Calculated properties

Within scalar-relativistic r2SCAN, an isolated pair of neutral Ti and Mn atoms (lowest electronic state found) is found to have a highest occupied orbital energy (0.5 Å apart) of -3.78 eV, a highest occupied orbital energy (0.6 Å apart) of -3.63 eV, a highest occupied orbital energy (0.7 Å apart) of -3.49 eV, a highest occupied orbital energy (0.8 Å apart) of -3.22 eV, a highest occupied orbital energy (0.9 Å apart) of -3.13 eV and a highest occupied orbital energy (1 Å apart) of -3.08 eV.
the rubidium–indium neutral-atom pair in isolation (lowest-lying electronic state obtained) was studied in scalar-relativistic r2SCAN, where its highest occupied orbital energy (0.3 Å apart) equals -4.31 eV, its highest occupied orbital energy (0.35 Å apart) equals -3.38 eV, its highest occupied orbital energy (0.4 Å apart) equals -2.72 eV, its highest occupied orbital energy (0.45 Å apart) equals -3.83 eV, its highest occupied orbital energy (0.5 Å apart) equals -2.80 eV and its highest occupied orbital energy (0.6 Å apart) equals -3.41 eV.
the vanadium–bismuth neutral-atom pair in isolation (lowest-lying electronic state obtained) was studied in scalar-relativistic r2SCAN, where its highest occupied orbital energy (0.7 Å apart) equals -4.58 eV, its highest occupied orbital energy (0.8 Å apart) equals -4.77 eV, its highest occupied orbital energy (0.9 Å apart) equals -4.96 eV, its highest occupied orbital energy (1 Å apart) equals -4.97 eV, its highest occupied orbital energy (1.1 Å apart) equals -4.28 eV and its highest occupied orbital energy (1.2 Å apart) equals -4.74 eV.
Within scalar-relativistic r2SCAN, the antimony–mercury neutral-atom pair in isolation (lowest-lying electronic state obtained) is found to have a highest occupied orbital energy (2.6 Å apart) of -4.65 eV, a highest occupied orbital energy (2.8 Å apart) of -4.85 eV and a highest occupied orbital energy (3 Å apart) of -5.04 eV.
Within scalar-relativistic r2SCAN, the carbon–argon neutral-atom pair in isolation (lowest-lying electronic state obtained) is found to have a highest occupied orbital energy (0.8 Å apart) of -4.67 eV, a highest occupied orbital energy (0.9 Å apart) of -4.53 eV, a highest occupied orbital energy (1 Å apart) of -4.56 eV, a highest occupied orbital energy (1.1 Å apart) of -4.65 eV, a highest occupied orbital energy (1.2 Å apart) of -4.74 eV and a highest occupied orbital energy (1.3 Å apart) of -4.83 eV.
a free osmium atom (lowest unrestricted SCF solution found) was studied in scalar-relativistic r2SCAN, where its highest occupied orbital energy equals -5.02 eV.
Within scalar-relativistic r2SCAN, the magnesium–manganese neutral-atom pair in isolation (lowest-lying electronic state obtained) is found to have a highest occupied orbital energy (1 Å apart) of -2.98 eV, a highest occupied orbital energy (1.1 Å apart) of -2.34 eV, a highest occupied orbital energy (1.2 Å apart) of -3.17 eV, a highest occupied orbital energy (1.3 Å apart) of -3.63 eV, a highest occupied orbital energy (1.4 Å apart) of -3.57 eV and a highest occupied orbital energy (1.5 Å apart) of -3.48 eV.
Within scalar-relativistic r2SCAN, an isolated neutral Cd–Cd atom pair (lowest-lying electronic state obtained) is found to have a highest occupied orbital energy (1.4 Å apart) of -4.14 eV, a highest occupied orbital energy (1.5 Å apart) of -3.89 eV, a highest occupied orbital energy (1.6 Å apart) of -4.00 eV, a highest occupied orbital energy (1.8 Å apart) of -4.17 eV, a highest occupied orbital energy (2 Å apart) of -4.31 eV and a highest occupied orbital energy (2.2 Å apart) of -4.44 eV.
the indium–tantalum neutral-atom pair in isolation (lowest-lying electronic state obtained) was studied in scalar-relativistic r2SCAN, where its highest occupied orbital energy (2.6 Å apart) equals -4.28 eV.
the cadmium–xenon neutral-atom pair in isolation (lowest-lying electronic state obtained) was studied in scalar-relativistic r2SCAN, where its highest occupied orbital energy (0.35 Å apart) equals -6.03 eV, its highest occupied orbital energy (0.4 Å apart) equals -5.88 eV, its highest occupied orbital energy (0.45 Å apart) equals -4.98 eV, its highest occupied orbital energy (0.5 Å apart) equals -4.69 eV, its highest occupied orbital energy (0.6 Å apart) equals -3.75 eV and its highest occupied orbital energy (0.7 Å apart) equals -3.67 eV.
the helium–zirconium neutral-atom pair in isolation (lowest-lying electronic state obtained) was studied in scalar-relativistic r2SCAN, where its highest occupied orbital energy (1.3 Å apart) equals -2.97 eV, its highest occupied orbital energy (1.4 Å apart) equals -3.03 eV, its highest occupied orbital energy (1.5 Å apart) equals -3.09 eV, its highest occupied orbital energy (1.6 Å apart) equals -3.13 eV, its highest occupied orbital energy (1.8 Å apart) equals -3.18 eV and its highest occupied orbital energy (2 Å apart) equals -3.21 eV.
Within scalar-relativistic r2SCAN, the sodium–niobium neutral-atom pair in isolation (lowest-lying electronic state obtained) is found to have a highest occupied orbital energy (0.5 Å apart) of -3.39 eV, a highest occupied orbital energy (0.6 Å apart) of -4.18 eV, a highest occupied orbital energy (0.7 Å apart) of -4.37 eV, a highest occupied orbital energy (0.8 Å apart) of -4.48 eV, a highest occupied orbital energy (0.9 Å apart) of -4.60 eV and a highest occupied orbital energy (1 Å apart) of -3.94 eV.
the helium–silver neutral-atom pair in isolation (lowest-lying electronic state obtained) was studied in scalar-relativistic r2SCAN, where its highest occupied orbital energy (1.3 Å apart) equals -3.99 eV, its highest occupied orbital energy (1.4 Å apart) equals -4.05 eV, its highest occupied orbital energy (1.5 Å apart) equals -4.12 eV, its highest occupied orbital energy (1.6 Å apart) equals -4.19 eV, its highest occupied orbital energy (1.8 Å apart) equals -4.35 eV and its highest occupied orbital energy (2 Å apart) equals -4.50 eV.
Within scalar-relativistic r2SCAN, an isolated neutral Si–Si atom pair (lowest-lying electronic state obtained) is found to have a highest occupied orbital energy (1.5 Å apart) of -6.40 eV, a highest occupied orbital energy (1.6 Å apart) of -6.15 eV, a highest occupied orbital energy (1.8 Å apart) of -5.78 eV and a highest occupied orbital energy (2 Å apart) of -5.39 eV.
Within scalar-relativistic r2SCAN, the scandium–arsenic neutral-atom pair in isolation (lowest-lying electronic state obtained) is found to have a highest occupied orbital energy (0.6 Å apart) of -3.66 eV, a highest occupied orbital energy (0.7 Å apart) of -3.77 eV, a highest occupied orbital energy (0.8 Å apart) of -4.23 eV, a highest occupied orbital energy (0.9 Å apart) of -3.70 eV, a highest occupied orbital energy (1 Å apart) of -2.65 eV and a highest occupied orbital energy (1.1 Å apart) of -3.37 eV.
the sulfur–tellurium neutral-atom pair in isolation (lowest-lying electronic state obtained) was studied in scalar-relativistic r2SCAN (remark: the basis may hold a barely bound electron too tightly), where its highest occupied orbital energy (0.4 Å apart) equals -0.71 eV.